Simulation summary

When a surface Ga atom (bonded to 2 O and 3 F; 1.2 Å below the surface's top heavy atom; one of 4 alike) of fluorinated β-Ga2O3(010), with 2.9 terminal F and 8.7 bridging F per nm² is calculated with r2SCAN on r2SCAN+rVV10 geometries (remark: the surface is metastable, as it has a lower form), the net Bader charge of the gallium atom in the ground state is 2.06 e and the net Bader charge of the core-ionized gallium atom, core-hole charge included is 2.46 e.
When a surface Ga atom (bonded to 5 O; 4.4 Å below the adsorbate-free surface's top heavy atom) beside the adsorbed product of the step O-AlMeCl* + H2O → O-AlCl(OH)* + CH4 (earlier: AlMe2Cl monomer binds at O-H and loses Me as CH4) on amorphous InGaZnO4 with 6.9 OH per nm² (coverage 0.86 per nm²) is calculated with r2SCAN on r2SCAN+rVV10 geometries (remark: one small patch, and a learned potential made the glass; the surface is metastable, as it has a lower form; the product may have lower forms), the net Bader charge of the gallium atom in the ground state is 1.92 e and the net Bader charge of the core-ionized gallium atom, core-hole charge included is 2.30 e.
We ran DFT-r2SCAN on an oxygen substitutional on nitrogen neighboring a phosphorus substitutional on nitrogen in α-GaN (defect charge of +1) and found that its QTAIM charge of a single Ga atom 1.4 Å away from the defect centre is 1.47 e, its QTAIM charge of a single Ga atom 2.4 Å away from the defect centre is 1.45 e, its q_Bader(Ga) averaged over 2 atoms 2.5 Å from the defect center is 1.65 e, its q_Bader(Ga) averaged over 2 atoms 3.4 Å from the defect center is 1.44 e, its QTAIM charge of a single Ga atom 3.5 Å away from the defect centre is 1.65 e and its q_Bader(N) averaged over 2 atoms 3.5 Å from the defect center is -1.61 e.
When N on As's site next to Si on As's site in zinc-blende GaAs (F-43m) (charge -1, atom: Ga with 1 N at 2.10 Å, 1 Si at 2.42 Å and 2 As at 2.54 Å, 2.1 Å from the defect) is calculated with DFT-r2SCAN, the net Bader charge on Ga in the ground state is 0.68 e and the shift in the QTAIM atomic charge of Ga from its value in the defect-free crystal is 0.01 e.
When a Ga atom (in CH3Ga; bonded to C, and to 3 Ru of the surface) of reacted GaMe3 (split into CH3Ga (on Ru) and 2 × CH3 (on Ru)) on Ru(0001), with a quarter layer of O in hcp hollows (2×2) (coverage 0.99 per nm²) is calculated with r2SCAN on r2SCAN+rVV10 geometries (remark: other products may be lower), the net Bader charge of the gallium atom in the ground state is 0.80 e, the net Bader charge of the core-ionized gallium atom, core-hole charge included is 0.72 e and the Bader electrons gained by the adsorbate upon core-hole creation (overestimates the charge transfer) is 1.05.